Simulation summary

Within transition-state theory on ωB97M-V//r²SCAN+rVV10 (no better than guessing on published processes), the initial uptake of HfCl4 after the inhibitor butylphosphonic acid (100 Pa; a full layer wherever it stays) on H-terminated Si(100)-(2×1) (one H per dimer atom) vs. a-SiO2 (4.1 OH/nm²) (precursor gas at 10 Pa) (remark: r2SCAN+rVV10 missed its lab check on sticking probabilities; first steps on ideal surfaces, not a film's selectivity; one patch of a glass that a learned potential made; the limits are for a further step that takes 1 s or no time; the slab has a lower form; this approach missed its lab check on selectivity; uptake on SiO2 may be too high) is found to have a lower limit of log10 of the uptake rate on H-terminated Si over that on SiO2 (150 °C) of -20.3, a lower limit of log10 of the uptake rate on H-terminated Si over that on SiO2 (250 °C) of -17.3, a lower limit of log10 of the uptake rate on H-terminated Si over that on SiO2 (350 °C) of -15.2, a upper limit of log10 of the uptake rate on H-terminated Si over that on SiO2 (150 °C) of -13.4, a upper limit of log10 of the uptake rate on H-terminated Si over that on SiO2 (250 °C) of -11.7 and a upper limit of log10 of the uptake rate on H-terminated Si over that on SiO2 (350 °C) of -10.5.